Computed values

When MgCo2O4 (Fd-3m) is calculated with GW (G0W0@r2SCAN), the computed lowest direct bandgap is 2.67 eV, the quasiparticle weight at the valence band maximum is 0.67 and the QP weight at the CBM is 0.69.
We ran r²SCAN on ZnNiTi2 (P4/mmm, No. 123) and found that its wavelength of the dip in reflectivity is 460 nm and its reflectivity at the dip is 46 %.